Calculated properties

r2SCAN-D4//PBE0-D3(BJ) gives the gas-phase reaction SnCl3(OPh) → SnCl3 + OPh (remark: not checked against measurements) a bond-breaking enthalpy at 298 K of 206.6 kJ mol⁻¹.